Simulation summary

| Crystal | Space group | Case | expt. | Theory | Remark | Result |
|---|---|---|---|---|---|---|
| Zn3HgSe2Te2 | P3m1 | -3% biaxial strain in the (0001) plane | - | DFT (PBE) | - | volume per atom 27.1 Å3/atom |
| Ga2SeTe2 | - | two-dimensional crystal | - | DFT (PBE) | - | average nearest-neighbour interatomic distance 2.754 angstrom; distance between the outermost atomic planes 6.547 angstrom; a 3.892 angstrom; mean Ga-site bond distance (CN = 6) 2.781 angstrom |
| ZnTlMg2 | F-43m | on the lattice of Mg2TlAl | - | DFT (PBE) | - | calculated bandgap 0.00 eV |
| cubic AlSb | - | +1% uniaxial strain along [111] | unstrained AlSb (F-43m): hole mass = 0.4 m_e | PBE+D3 | - | direction-averaged hole mass mh (harmonic mean) 0.174 m0 |
| Zr2HfN3 | P-3m1 | on the lattice of Zr2TiN3 | - | DFT (PBEsol) | - | elastic stiffness constant C33 527.2 GPa; elastic stiffness constant C44 261.4 GPa; Hill-averaged Poisson ratio 0.270; longitudinal sound velocity vl (polycrystalline) 7.737 km/s; vt (polycrystal) 4.345 km/s; θD from elastic constants 647.8 K |
| Fe2Cr2C | P4/mmm | +2% uniaxial strain along [001], other dimensions held | - | DFT (PBE) | doubtful: the average over energy may be far from the value at the Fermi level itself, and can even change the other way | N(E) within ~0.2 eV of EF 0.912 states/eV per atom |
| SeS | P2 | at 1.5 GPa | - | PBE+D3(BJ) | - | volume per atom 21.9 Å3/atom |
| Al5P2As2Sb | I-4m2 | - | - | PET-OMAD-S+D3(BJ) (machine-learned potential) | - | Hill shear modulus 35.06 GPa; VRH Young's modulus 90.84 GPa; elastic stiffness constant C11 122.7 GPa; elastic stiffness constant C12 39.88 GPa; elastic stiffness constant C13 58.70 GPa; elastic stiffness constant C33 106.7 GPa |
| HgCdSSe | R3m | -0.5% uniaxial strain along [0001] | - | DFT (r2SCAN) | - | volume per atom 27.5 Å3/atom |
| hexagonal GeSb4Te7 | P-3m1 | -1.2% biaxial strain in the (0001) plane | unstrained GeSb4Te7 (hexagonal, P-3m1): a = 4.21, c = 23.65 Å; unstrained GeSb4Te7 (trigonal, P-3m1): density = 6.503 g/cm³ (calculated from lattice parameters) | r2SCAN+rVV10 | - | a 4.223 angstrom; unit-cell edge length c 24.42 angstrom; volumetric mass density 6.397 g/cm3; average nearest-neighbour interatomic distance 2.997 angstrom; shortest bond length from Sb to its first coordination sphere 2.986 angstrom; longest Sb bond length in the first coordination shell 3.169 angstrom |
| HfTi3Ge2Si6 | P2 | - | - | DFT (PBEsol) | - | N(E) within ~0.4 eV of EF 0.364 states/eV per atom |
| Mo4Ti4C5 | Cm | -1% biaxial strain in the (010) plane | - | DFT (PBE) | - | volume per atom 11.9 Å3/atom |
| Pt2ZnAg | P4/mmm | -2% biaxial strain in the (001) plane | - | MACE-MPA-0 (machine-learned potential) | - | volume per atom 15.4 Å3/atom |
| Cu2GaAlO4 | P-3m1 | -3% biaxial strain in the (0001) plane | - | DFT (r2SCAN) | - | electron effective mass m* 0.56 m0 |
| Pd2SrAsP | I4mm | - | - | DFT (r2SCAN) | - | volumetric mass density 7.191 g/cm3; average nearest-neighbour interatomic distance 2.598 angstrom; a 4.317 angstrom; unit-cell edge length c 10.07 angstrom; mean P-site bond distance (CN = 5) 2.451 angstrom |
| BiLiPCl | Pmn2_1 | - | - | DFT (PBEsol) | - | Hill shear modulus 18.80 GPa; VRH Young's modulus 46.73 GPa; Hill-averaged Poisson ratio 0.243; longitudinal sound velocity vl (polycrystalline) 3.288 km/s; vt (polycrystal) 1.916 km/s |